Compound, System, Theory, Remark, d(Si–O) of the new bond in the product [angstrom], d(H–Hf) of the new bond in the product [angstrom]
amorphous HfO2 with 6.7 OH/nm², "reaction Si3H8 → SiH(SiH3)2* + H*, lateral cell area: 1.19 nm²", r2SCAN+rVV10, one patch of a glass that a learned potential made, 1.72, 1.97